NiFe2Hf3 in P4/mmm, [100] axis strained uniaxially by +1%
functional: PBEsol
electronic DOS in a window of about ±0.2 eV centered on the Fermi energy: 0.810 states/eV per atom
strain energy: 1.153 meV/atom
σ (uniaxial, tension positive): 2.224 GPa

TiV5Al2C4 in P3m1
functional: PET-OMAD-S (machine-learned potential)
second-order elastic constant C44: 143.7 GPa
Poisson's ratio (Voigt–Reuss–Hill average): 0.217
polycrystalline longitudinal sound velocity: 8.345 km s⁻¹
S-wave velocity of the polycrystalline material: 5.015 km s⁻¹
ΘD (elastic): 742.2 K

AlLuLa2O6 in P21/c
functional: PBEsol
remark: without LO-TO splitting
highest phonon wavenumber at q = 0 (without LO–TO splitting): 676 1/cm

ordered Hg0.2Zn0.8S in I-4m2
functional: PET-MAD-S 1.6+D3(BJ) (machine-learned potential)
heat of formation: -0.89 eV per atom

FeMo2 in P-3m1, pressurized to 2.5 GPa
functional: PBEsol
magnetization M: 0.63 μ_B/atom

ordered In0.25Al0.5Ga0.25P0.5Sb0.5 in Pm
functional: r2SCAN
average P-site bond length (4 nearest neighbors): 2.449 Å

In4AlN2As3 in R3m, on the lattice of Ga4AlN2As3
functional: r2SCAN
mean nearest-neighbor separation: 2.221 Å
mean first-shell distance ⟨R⟩ for the In site: 2.289 Å

CaSnN2 in I-42d
functional: SOGGA
atomic volume: 15.4 Å3/atom